Calculated properties

formula & symmetry & system & functional & computed electronic gap between occupied and empty levels [eV] & net magnetic moment of the simulation cell (spin only) [μ_B] & highest spin moment of any atom [μ_B] \\
\hline
Cl1 Lu1 O4 W1 & P-1 & neutral lutetium vacancy (VLu), 42 atoms per supercell & DD-r²SCANH & 3.072 & 1 & 0.501 \\